Formula	Case	Method	Remark	Reaction Gibbs energy Δ_rG at 25 °C [kJ mol⁻¹]
reaction HCl + Sc(OH)2(NHScF(OH)(H2O))(H2O) → Sc(OH)2(NH2)(H2O) + ScFCl(OH)(H2O) in water	undissociated solutes at 1 mol L⁻¹ in pure water, no explicit solvent molecules	PBE0-D3(BJ)/SMD//B3LYP-D4	checked against only a few measurements	-109.1
the aqueous reaction C6H16Si4 (SMILES C1[SiH]2C[SiH]3C[SiH]1C[SiH](C2)C3) + HF → C6H17FSi4 (SMILES C[SiH]1C[SiH]2C[SiH](F)C[SiH](C1)C2)	undissociated molecules at 1 mol/L in pure water, no explicit solvent	r2SCAN-D4/SMD//B3LYP-D4	checked against only a few measurements; the continuum hydrates HF too weakly	-102.6